Relaxed structures from a DFT study of SiH2CH3 adsorbed on Co/Si-terminated CoSi(100) precovered with 2.6 acac per nm²

They can include metastable forms and reference structures, such as a clean host or a free molecule. Learned potentials proposed many of the starting structures, and made any amorphous part.

A slab (C21Co64H33O8Si65), relaxed in rev-vdW-DF2 with the first 64 atoms held:
191
Lattice="12.4992 0 0 0 12.4992 0 0 0 25" pbc="T T F"
Co 0 2.219 6
Co 6.25 2.219 6
Co 3.125 5.344 6
Co 9.374 5.344 6
Co 0 8.469 6
Co 6.25 8.469 6
Co 3.125 11.594 6
Co 9.374 11.594 6
Si 0.983 0 6.055
Si 7.232 0 6.055
Si 4.107 3.125 6.055
Si 10.357 3.125 6.055
Si 0.983 6.25 6.055
Si 7.232 6.25 6.055
Si 4.107 9.374 6.055
Si 10.357 9.374 6.055
Si 4.687 0.58 6.874
Si 10.937 0.58 6.874
Co 2.468 1.562 6.929
Co 8.718 1.562 6.929
Si 1.562 3.704 6.874
Si 7.812 3.704 6.874
Co 5.593 4.687 6.929
Co 11.842 4.687 6.929
Si 4.687 6.829 6.874
Si 10.937 6.829 6.874
Co 2.468 7.812 6.929
Co 8.718 7.812 6.929
Si 1.562 9.954 6.874
Si 7.812 9.954 6.874
Co 5.593 10.937 6.929
Co 11.842 10.937 6.929
Co 4.687 2.468 8.21
Co 10.937 2.468 8.21
Co 1.562 5.593 8.21
Co 7.812 5.593 8.21
Co 4.687 8.718 8.21
Co 10.937 8.718 8.21
Co 1.562 11.842 8.21
Co 7.812 11.842 8.21
Si 0.58 1.562 8.264
Si 6.829 1.562 8.264
Si 3.704 4.687 8.264
Si 9.954 4.687 8.264
Si 0.58 7.812 8.264
Si 6.829 7.812 8.264
Si 3.704 10.937 8.264
Si 9.954 10.937 8.264
Co 5.344 0 9.139
Co 11.594 0 9.139
Si 3.125 0.983 9.084
Si 9.374 0.983 9.084
Co 2.219 3.125 9.139
Co 8.469 3.125 9.139
Si 0 4.107 9.084
Si 6.25 4.107 9.084
Co 5.344 6.25 9.139
Co 11.594 6.25 9.139
Si 3.125 7.232 9.084
Si 9.374 7.232 9.084
Co 2.219 9.374 9.139
Co 8.469 9.374 9.139
Si 0 10.357 9.084
Si 6.25 10.357 9.084
Co 6.273 2.217 10.412
Co 12.497 2.204 10.43
Co 3.167 5.368 10.409
Co 9.393 5.351 10.432
Co 0.01 8.486 10.415
Co 6.259 8.474 10.434
Co 3.131 11.585 10.415
Co 9.374 11.597 10.413
Si 4.12 3.118 10.459
Si 10.357 3.119 10.499
Si 7.24 6.249 10.5
Si 0.998 6.266 10.463
Si 4.106 9.371 10.523
Si 10.347 9.377 10.501
Si 0.985 12.48 10.493
Si 7.221 12.482 10.489
Si 4.685 0.538 11.311
Si 10.939 0.589 11.283
Co 2.494 1.53 11.318
Co 8.736 1.555 11.315
Si 1.587 3.686 11.285
Si 7.828 3.677 11.315
Co 11.857 4.635 11.303
Co 5.613 4.654 11.319
Si 4.732 6.823 11.325
Si 10.953 6.805 11.288
Si 1.559 9.94 11.33
Si 7.807 9.906 11.334
Co 11.819 10.946 11.342
Co 2.49 7.817 11.373
Co 8.722 7.778 11.404
Co 5.575 10.916 11.367
Co 4.709 2.446 12.536
Co 1.633 5.61 12.512
Co 7.849 5.544 12.586
Co 10.966 8.699 12.593
Co 1.563 11.804 12.605
Co 7.799 11.784 12.586
Si 0.67 1.49 12.745
Co 11.019 2.453 12.746
Si 3.722 4.67 12.741
Si 0.585 7.821 12.745
Co 4.718 8.721 12.661
Si 6.821 1.531 12.79
Si 9.986 4.672 12.835
Si 9.96 10.856 12.842
Si 6.833 7.763 12.869
Si 3.685 10.881 12.909
Si 9.349 0.827 13.368
Co 2.254 3.068 13.42
Si 0.139 4.07 13.414
Co 11.683 6.158 13.362
Co 8.492 2.975 13.49
Si 6.313 3.964 13.537
Co 5.361 6.102 13.464
Co 8.464 9.259 13.545
Co 5.338 12.421 13.473
Co 11.541 12.465 13.472
Si 3.183 0.912 13.565
Si 3.264 7.136 13.563
Si 9.586 7.09 13.603
Co 2.095 9.295 13.576
Si 12.482 10.311 13.606
Si 6.302 10.276 13.653
Si 11.478 1.697 14.94
H 11.602 12.48 15.037
H 0.236 6.435 15.173
O 2.725 7.11 15.197
C 1.693 8.05 15.166
O 8.536 3.51 15.33
O 9.348 7.199 15.306
C 8.334 8.177 15.329
O 5.301 0.226 15.384
O 2.433 3.158 15.378
O 4.979 5.803 15.362
C 2.997 0.836 15.542
H 0.34 2.006 15.495
C 6.197 3.801 15.548
O 12.35 10.286 15.493
O 6.486 10.377 15.49
C 8.732 9.54 15.593
H 5.889 2.755 15.748
H 7.004 6.582 15.664
C 0.433 7.39 15.716
H 12.032 8.01 15.705
C 2.045 9.394 15.671
H 2.264 0.045 15.8
H 7.882 0.146 15.792
C 7.759 10.526 15.829
H 6.203 8.153 15.902
H 9.769 9.758 15.864
C 7.603 3.941 16.041
C 7.137 7.599 16.033
C 4.324 0.433 16.13
C 2.495 2.147 16.109
C 5.232 4.804 16.067
C 0.978 10.2 16.134
H 3.011 9.48 16.181
H 9.458 1.667 16.525
C 8.123 11.814 16.48
C 10.521 1.919 16.564
H 9.186 11.842 16.747
H 0.661 7.085 16.756
H 10.624 2.965 16.889
H 7.381 7.55 17.111
H 3.449 4.765 17.221
H 8.84 5.235 17.194
H 11.023 1.274 17.306
H 0.59 11.941 17.326
C 7.985 4.56 17.354
C 4.535 4.715 17.395
C 1.018 10.932 17.439
H 7.508 11.963 17.384
C 2.066 2.287 17.547
C 4.547 0.204 17.603
H 1.454 3.191 17.654
H 5.083 11.748 17.719
H 7.163 5.111 17.823
H 1.487 1.41 17.87
H 4.796 3.802 17.947
H 2.032 10.977 17.855
H 5.194 0.994 18.022
H 8.309 3.758 18.04
H 4.798 5.593 18.005
H 3.615 0.176 18.177
H 2.934 2.371 18.219
H 0.375 10.394 18.158

A slab (C21Co64H33O8Si65), relaxed in rev-vdW-DF2 with the first 64 atoms held:
191
Lattice="12.4992 0 0 0 12.4992 0 0 0 25" pbc="T T F"
Co 0 2.219 6
Co 6.25 2.219 6
Co 3.125 5.344 6
Co 9.374 5.344 6
Co 0 8.469 6
Co 6.25 8.469 6
Co 3.125 11.594 6
Co 9.374 11.594 6
Si 0.983 0 6.055
Si 7.232 0 6.055
Si 4.107 3.125 6.055
Si 10.357 3.125 6.055
Si 0.983 6.25 6.055
Si 7.232 6.25 6.055
Si 4.107 9.374 6.055
Si 10.357 9.374 6.055
Si 4.687 0.58 6.874
Si 10.937 0.58 6.874
Co 2.468 1.562 6.929
Co 8.718 1.562 6.929
Si 1.562 3.704 6.874
Si 7.812 3.704 6.874
Co 5.593 4.687 6.929
Co 11.842 4.687 6.929
Si 4.687 6.829 6.874
Si 10.937 6.829 6.874
Co 2.468 7.812 6.929
Co 8.718 7.812 6.929
Si 1.562 9.954 6.874
Si 7.812 9.954 6.874
Co 5.593 10.937 6.929
Co 11.842 10.937 6.929
Co 4.687 2.468 8.21
Co 10.937 2.468 8.21
Co 1.562 5.593 8.21
Co 7.812 5.593 8.21
Co 4.687 8.718 8.21
Co 10.937 8.718 8.21
Co 1.562 11.842 8.21
Co 7.812 11.842 8.21
Si 0.58 1.562 8.264
Si 6.829 1.562 8.264
Si 3.704 4.687 8.264
Si 9.954 4.687 8.264
Si 0.58 7.812 8.264
Si 6.829 7.812 8.264
Si 3.704 10.937 8.264
Si 9.954 10.937 8.264
Co 5.344 0 9.139
Co 11.594 0 9.139
Si 3.125 0.983 9.084
Si 9.374 0.983 9.084
Co 2.219 3.125 9.139
Co 8.469 3.125 9.139
Si 0 4.107 9.084
Si 6.25 4.107 9.084
Co 5.344 6.25 9.139
Co 11.594 6.25 9.139
Si 3.125 7.232 9.084
Si 9.374 7.232 9.084
Co 2.219 9.374 9.139
Co 8.469 9.374 9.139
Si 0 10.357 9.084
Si 6.25 10.357 9.084
Co 0.016 2.218 10.422
Co 6.247 2.213 10.449
Co 3.148 5.348 10.413
Co 9.394 5.356 10.414
Co 6.259 8.46 10.405
Co 12.497 8.46 10.414
Co 3.148 11.612 10.424
Co 9.367 11.603 10.441
Si 0.983 0.009 10.486
Si 7.238 0.003 10.532
Si 10.354 3.118 10.5
Si 7.241 6.24 10.468
Si 0.983 6.254 10.462
Si 4.098 9.376 10.47
Si 10.352 9.362 10.503
Si 4.105 3.09 10.551
Si 4.704 0.573 11.322
Si 10.941 0.577 11.289
Si 1.572 3.691 11.299
Si 7.842 3.671 11.318
Co 11.846 4.664 11.296
Si 4.716 6.806 11.289
Si 10.925 6.818 11.317
Co 8.734 7.804 11.324
Si 1.565 9.915 11.303
Si 7.818 9.982 11.275
Co 5.614 10.917 11.264
Co 11.857 10.894 11.283
Co 2.491 1.536 11.393
Co 8.734 1.527 11.386
Co 5.594 4.632 11.402
Co 2.476 7.79 11.352
Co 1.598 5.626 12.528
Co 7.857 5.599 12.539
Co 1.568 11.782 12.541
Co 10.995 2.488 12.615
Co 4.683 8.715 12.567
Co 10.947 8.718 12.648
Si 3.695 4.75 12.742
Si 6.85 7.789 12.706
Si 0.623 1.585 12.85
Co 4.697 2.382 12.835
Si 9.976 4.714 12.84
Si 0.566 7.813 12.753
Si 10.047 10.905 12.784
Co 7.924 11.825 12.815
Si 6.885 1.528 12.861
Si 3.688 10.866 12.861
Si 6.224 10.241 13.345
Co 11.638 12.46 13.322
Si 0.097 4.099 13.436
Co 5.417 6.229 13.441
Co 11.602 6.204 13.41
Co 8.409 9.3 13.418
Co 5.35 12.373 13.398
Si 3.164 0.711 13.528
Co 2.232 3.143 13.488
Co 8.524 3.064 13.465
Si 6.403 4.059 13.545
Co 2.159 9.249 13.514
Si 3.293 7.127 13.56
Si 0.058 10.314 13.58
Si 9.547 0.966 13.673
Si 9.422 7.17 13.702
C 4.79 2.768 14.935
H 8.286 9.217 14.965
Si 8.387 10.934 14.992
O 5.644 3.897 15.069
O 2.67 0.874 15.172
C 3.392 3.166 15.245
O 6.098 6.692 15.187
O 2.8 7.106 15.207
C 1.809 8.102 15.18
H 0.258 6.59 15.286
O 9.271 0.832 15.429
C 2.343 2.227 15.366
O 8.45 3.528 15.363
O 8.961 6.759 15.361
O 0.124 10.51 15.444
H 5.002 0.643 15.56
H 6.493 1.651 15.634
C 2.253 9.443 15.579
H 9.764 10.92 15.572
H 3.267 4.162 15.688
C 5.404 1.65 15.782
C 0.543 7.539 15.791
H 12.199 8.231 15.762
H 0.276 1.956 15.944
H 3.256 9.518 16.011
C 1.302 10.397 16.006
H 6.195 10.831 16.247
C 1.191 2.444 16.308
H 11.549 12.238 16.335
C 10.035 1.244 16.449
H 0.988 3.518 16.426
C 6.192 6.914 16.415
C 8.646 7.473 16.439
C 8.938 3.455 16.513
H 10.251 8.882 16.462
C 7.219 11.172 16.465
H 0.772 7.275 16.841
H 7.18 12.231 16.757
H 5.203 1.848 16.855
C 9.926 2.506 16.948
H 4.112 6.859 16.937
H 1.342 12.328 16.918
C 7.382 7.513 16.973
C 10.91 0.221 17.089
C 9.797 8.134 17.135
H 7.5 4.877 17.195
C 1.577 11.288 17.168
H 1.438 2.028 17.303
H 5.029 5.407 17.342
C 5.074 6.51 17.338
H 7.609 10.587 17.314
H 10.576 7.388 17.362
H 2.625 11.216 17.483
H 10.297 11.913 17.524
C 8.399 4.383 17.569
H 9.151 5.149 17.821
H 11.528 0.668 17.878
H 10.46 2.733 17.872
H 7.285 7.952 17.968
H 0.93 10.98 18.009
H 9.487 8.633 18.062
H 5.23 6.866 18.364
H 8.173 3.827 18.492

A slab (C21Co64H33O8Si65), relaxed in rev-vdW-DF2 with the first 64 atoms held:
191
Lattice="12.4992 0 0 0 12.4992 0 0 0 25" pbc="T T F"
Co 0 2.219 6
Co 6.25 2.219 6
Co 3.125 5.344 6
Co 9.374 5.344 6
Co 0 8.469 6
Co 6.25 8.469 6
Co 3.125 11.594 6
Co 9.374 11.594 6
Si 0.983 0 6.055
Si 7.232 0 6.055
Si 4.107 3.125 6.055
Si 10.357 3.125 6.055
Si 0.983 6.25 6.055
Si 7.232 6.25 6.055
Si 4.107 9.374 6.055
Si 10.357 9.374 6.055
Si 4.687 0.58 6.874
Si 10.937 0.58 6.874
Co 2.468 1.562 6.929
Co 8.718 1.562 6.929
Si 1.562 3.704 6.874
Si 7.812 3.704 6.874
Co 5.593 4.687 6.929
Co 11.842 4.687 6.929
Si 4.687 6.829 6.874
Si 10.937 6.829 6.874
Co 2.468 7.812 6.929
Co 8.718 7.812 6.929
Si 1.562 9.954 6.874
Si 7.812 9.954 6.874
Co 5.593 10.937 6.929
Co 11.842 10.937 6.929
Co 4.687 2.468 8.21
Co 10.937 2.468 8.21
Co 1.562 5.593 8.21
Co 7.812 5.593 8.21
Co 4.687 8.718 8.21
Co 10.937 8.718 8.21
Co 1.562 11.842 8.21
Co 7.812 11.842 8.21
Si 0.58 1.562 8.264
Si 6.829 1.562 8.264
Si 3.704 4.687 8.264
Si 9.954 4.687 8.264
Si 0.58 7.812 8.264
Si 6.829 7.812 8.264
Si 3.704 10.937 8.264
Si 9.954 10.937 8.264
Co 5.344 0 9.139
Co 11.594 0 9.139
Si 3.125 0.983 9.084
Si 9.374 0.983 9.084
Co 2.219 3.125 9.139
Co 8.469 3.125 9.139
Si 0 4.107 9.084
Si 6.25 4.107 9.084
Co 5.344 6.25 9.139
Co 11.594 6.25 9.139
Si 3.125 7.232 9.084
Si 9.374 7.232 9.084
Co 2.219 9.374 9.139
Co 8.469 9.374 9.139
Si 0 10.357 9.084
Si 6.25 10.357 9.084
Co 0.004 2.208 10.432
Co 6.266 2.222 10.421
Co 3.163 5.363 10.415
Co 9.389 5.352 10.433
Co 0.011 8.484 10.414
Co 6.256 8.456 10.429
Co 3.132 11.59 10.416
Co 9.381 11.602 10.406
Si 4.12 3.113 10.488
Si 10.356 3.119 10.502
Si 7.238 6.245 10.504
Si 0.995 6.263 10.463
Si 4.101 9.361 10.515
Si 10.349 9.376 10.497
Si 0.989 12.488 10.491
Si 7.223 12.493 10.482
Si 4.686 0.55 11.291
Si 10.942 0.595 11.28
Co 2.509 1.537 11.329
Co 8.733 1.562 11.316
Si 1.594 3.68 11.298
Si 7.825 3.681 11.325
Co 5.612 4.645 11.338
Co 11.851 4.641 11.295
Si 4.725 6.813 11.329
Si 10.948 6.809 11.29
Si 1.559 9.941 11.326
Si 7.806 9.912 11.309
Co 5.589 10.883 11.317
Co 11.821 10.946 11.332
Co 2.484 7.812 11.371
Co 8.723 7.783 11.4
Co 1.624 5.605 12.516
Co 4.729 2.446 12.605
Co 7.849 5.557 12.597
Co 10.964 8.707 12.593
Co 1.567 11.811 12.595
Co 7.814 11.8 12.557
Si 0.68 1.484 12.749
Co 11.034 2.457 12.75
Co 4.714 8.72 12.651
Si 3.715 4.653 12.767
Si 9.985 4.688 12.836
Si 0.583 7.826 12.752
Si 9.966 10.865 12.825
Si 6.841 1.542 12.851
Si 6.828 7.76 12.857
Si 3.688 10.894 12.897
Co 5.355 12.422 13.334
Si 9.365 0.838 13.368
Si 0.111 4.084 13.401
Co 11.667 6.175 13.367
Co 2.25 3.036 13.456
Co 8.513 2.986 13.495
Co 5.346 6.102 13.471
Co 8.443 9.294 13.513
Co 11.545 12.466 13.454
Si 3.231 0.88 13.613
Si 6.343 3.993 13.583
Si 3.246 7.135 13.571
Si 9.574 7.123 13.622
Co 2.108 9.3 13.555
Si 6.307 10.29 13.579
Si 12.49 10.316 13.598
Si 11.542 1.669 14.958
H 11.596 12.46 15.019
H 0.251 6.487 15.24
O 2.729 7.137 15.216
C 1.709 8.095 15.186
O 2.899 0.612 15.328
O 8.605 3.482 15.339
O 9.291 7.31 15.315
C 8.29 8.304 15.299
O 2.141 3.476 15.353
O 5.015 5.857 15.373
O 6.472 10.6 15.411
H 0.416 1.935 15.484
C 8.695 9.68 15.541
O 12.393 10.33 15.466
C 6.282 3.881 15.594
C 2.083 9.441 15.647
H 6.935 6.751 15.691
C 0.439 7.463 15.743
H 12.04 8.083 15.683
H 5.888 2.871 15.841
H 9.729 9.883 15.839
C 7.734 10.675 15.805
H 7.898 0.29 15.872
H 6.161 8.337 15.885
C 7.087 7.773 16.029
C 7.7 3.925 16.077
C 5.389 4.946 16.138
H 3.067 9.544 16.117
C 1.048 10.306 16.073
H 5.372 0.066 16.233
C 3.501 1.018 16.436
C 8.105 11.921 16.528
H 9.528 1.698 16.571
C 10.602 1.898 16.588
C 2.35 3.245 16.57
H 0.637 7.221 16.804
H 9.162 11.921 16.817
H 10.762 2.932 16.927
H 1.068 12.266 16.89
C 4.543 0.091 16.963
H 4.176 11.554 17.007
C 3.165 2.181 17.085
H 7.333 7.758 17.11
H 1.741 5.215 17.171
C 1.15 11.224 17.243
H 11.094 1.222 17.309
C 8.111 4.5 17.398
H 7.967 5.592 17.382
H 7.478 12.036 17.427
C 1.674 4.183 17.542
H 0.603 3.916 17.578
H 9.173 4.301 17.571
C 4.97 5.055 17.575
H 3.974 5.513 17.627
H 2.084 11.094 17.802
H 4.929 0.4 17.944
H 0.293 11.04 17.912
H 3.534 2.296 18.106
H 4.987 4.089 18.094
H 5.664 5.737 18.093
H 7.509 4.092 18.224
H 2.078 4.108 18.56
